{"formula": "C2H4N8O2Zn", "sg": "C2/c", "xc": "r²SCAN+rVV10", "stiffness matrix element C11 [GPa]": 52.3, "stiffness matrix element C12 [GPa]": 42.4, "stiffness matrix element C13 [GPa]": 38.8, "stiffness matrix element C22 [GPa]": 76.1, "stiffness matrix element C23 [GPa]": 40.6, "stiffness matrix element C33 [GPa]": 60.9}